First-principles data

Task: estimate the r2SCAN result for Se on P's site next to interstitial H in zinc-blende InP (F-43m) (charge 0, C3v symmetry, local vibrational mode: the 2nd highest of 2 found about its light atoms, a bend or wag of H across its bond to In, 2-fold degenerate).
Answer: harmonic frequency 702 cm⁻¹, harmonic frequency calculated in the 64-atom host supercell with one k-point 691 cm⁻¹ and ω_harm (defect H → D) 507 cm⁻¹

Task: estimate the r2SCAN result for a vacancy of Ga next to interstitial H in beta-Ga2O3 (C2/m) (on the Ga site with 4 O neighbours at a mean 1.84 Å, net spin 1 μB at charge -1 and 0 μB at charge -2, in a metastable form at charge -1) (remark: from an extrapolated curve; such values missed their lab check).
Answer: E(q = -1, Req of q = -2) − E(q = -1, Req of q = -1) 0.61 eV and Huang–Rhys factor in charge state -1, starting from the geometry of charge state -2 14

Task: estimate the HSE06 ΔSCF on r2SCAN+rVV10 geometries result for a surface Hf atom (bonded to 6 O, and to F of the adsorbate; 2.4 Å below the adsorbate-free surface's top heavy atom) beside reacted HF (split into F (on Hf) and H (on O)) on hydroxylated m-HfO2(-111) with 2.3 terminal OH, 2.3 bridging OH and 2.3 H2O per nm² (θ = 0.76 nm⁻²) (remark: its lab check passed, but had no case like this; other products may be lower; less sure for a transition metal in a compound).
Answer: XPS chemical shift of Hf 4f7/2 from the substrate component 0.23 eV

Task: estimate the HSE06 on r2SCAN geometries result for an In atom (bonded to 6 O; 3.75 Å from the defect) at interstitial H (charge +1; as a hydroxyl; nearest metals Zn at 2.5 Å, Zn at 2.5 Å, In at 2.7 Å, In at 2.7 Å and In at 2.8 Å) in amorphous indium zinc oxide with an atomic In:Zn ratio of 5:1 (remark: such values missed their lab check, which had only other elements; a learned potential made the glass).
Answer: C_Q(¹¹⁵In) 169 MHz